Calculations on the nearest metal to an H on metal at an O vacancy holding one H (charge +1) in InGaZnO4 (amorphous, low density, 5.53 g/cm³) with r2SCAN ΔSCF (remark: not checked against measurements; a learned potential made the glass; some sites include a lasting rearrangement of the glass) yield a 1σ scatter in ΔE_B(Ga 2p) over 14 sites where the atom is Ga of 0.37 eV and a 1σ scatter in ΔE_B(Zn 2p) over 4 sites where the atom is Zn of 0.18 eV.